| Formula | Symmetry | Method | Result |
|---|---|---|---|
| Rb2CuVTe4 | Fddd | r2SCAN+rVV10 | energy of formation -0.72 eV/atom |
| YPtGa | Pnma, #62 | r2SCAN | elastic constant (C11) 152 GPa; elastic constant (C12) 84.0 GPa; elastic constant (C13) 91.8 GPa; elastic constant (C22) 207 GPa; elastic constant (C23) 111 GPa; elastic constant (C33) 185 GPa |
| MgNiAl | Imma, #74 | r2SCAN | absorption of a small sphere in water (400 to 700 nm) 16 μm²/μm³; absorption of a small sphere in water (700 to 1350 nm) 4.9 μm²/μm³ |
| Ba2Co5P4 | C2/m, #12 | r2SCAN | mean Bader charge (Ba) 1.25 e; mean Bader charge (Co) 0.11 e; mean Bader charge (P) -0.76 e |
| Li3AuHg2In3 | P-62m | r2SCAN | states at the Fermi level per eV per atom of its element (Au 5d) 0.094; states at the Fermi level per eV per atom of its element (Hg 5d) 0.020; states at the Fermi level per eV per atom of its element (In 5s) 0.084; states at the Fermi level per eV per atom of its element (In 5p) 0.64 |
| Ra2YO3Cl | P4/nmm, #129 | r2SCAN shifted to the HSE06 gap | refractive index at long wavelengths 1.89; electronic permittivity 3.58; refractive index at 589 nm 1.92; birefringence at long wavelengths 0.022; birefringence at 589 nm 0.023; Abbe number 40 |
| Au4AlSn5 | C2/m, #12 | r2SCAN | states at the Fermi level per eV per atom of its element (Au 5d) 0.079; states at the Fermi level per eV per atom of its element (Al 3p) 0.28; states at the Fermi level per eV per atom of its element (Sn 5s) 0.083; states at the Fermi level per eV per atom of its element (Sn 5p) 0.42 |
| Au7Zn | Fm-3m | r2SCAN | reflectance (450 nm) 46 %; reflectance (550 nm) 63 %; reflectance (633 nm) 86 %; reflectance (650 nm) 87 % |
| Mg8Ni4B | Fd-3m, #227 | r2SCAN | field gradient Vzz (B) 0.00 ×10²¹ V/m² |
| AgGe2As3 | Cc | r2SCAN | elastic constant (C44) 22.1 GPa; elastic constant (C55) 21.8 GPa; elastic constant (C66) 33.5 GPa; elastic constant (C15) 7.3 GPa; elastic constant (C25) -6.6 GPa; elastic constant (C35) -0.3 GPa |
| LiLa5Si4ON10 | P1, #1 | r2SCAN | shear modulus 77.2 GPa; Young's modulus 196 GPa; Poisson ratio 0.27; density 5.60 g/cm³; hydrostatic bulk modulus 141 GPa; universal anisotropy index 0.29 |
| KTlUI6 | P-31c, #163 | r2SCAN+U | other spins edge below the valence band top 0.23 eV; other spins edge above the conduction band bottom 1.15 eV |
| ZnSbAsO6 | P-31c | r2SCAN | mean Bader basin volume (Zn) 9.3 Å³; mean Bader basin volume (Sb) 8.9 Å³; mean Bader basin volume (As) 5.8 Å³; mean Bader basin volume (O) 12.1 Å³ |
| RbLiGa2Br8 | R-3, #148 | r2SCAN+rVV10 | hole mass (in the ab plane) 5.0 m_e; hole mass (along c) 7.6 m_e |
| CaMg3GeN4 | I41/a, #88 | r2SCAN | shear modulus 63.1 GPa; Young's modulus 160 GPa; Poisson ratio 0.27; density 3.52 g/cm³; hydrostatic bulk modulus 116 GPa; universal anisotropy index 0.25 |
| Fr2PtH6 | Fm-3m, #225 | HSE06 | computed least direct gap 4.87 eV; computed band gap with spin-orbit coupling 4.82 eV; computed least direct gap with spin-orbit coupling 4.82 eV |
| SrAuGa | P63/mmc | r2SCAN | states at Fermi level with spin-orbit coupling 0.55 per eV per atom |
| NbMn2 | Fd-3m, #227 | r2SCAN | nearest neighbours (Mn–Mn) 2.50 Å; nearest neighbours (Nb–Mn) 2.93 Å |
| BaMg4In8 | I4/mmm, #139 | r2SCAN | wavelength (dip in reflectance) 650 nm; reflectance (dip in reflectance) 73 % |
| Ca2Au4Zn5 | Fmmm | r2SCAN | states at the Fermi level 0.47 per eV per atom |
| HP-clinoenstatite MgSiO3 | - | r2SCAN | mean electron mass 0.43 m_e |
| HfFe2Si2 | I4/mmm, #139 | r2SCAN | permittivity at 633 nm (ε1) 3.5; permittivity at 633 nm (ε2) 24 |
| LuMg2MnH8 | P-3m1, #164 | r2SCAN | volume 8.2 Å³/atom |
| HfZr5Al3 | P63/mcm, #193 | r2SCAN | resistivity times mean free path along worst axis 18.7 ×10⁻¹⁶ Ω m² |